Computed values

According to r²SCAN+rVV10, CsPdCl3 (No. 72) has a distance to the next valence band of 0.00 eV.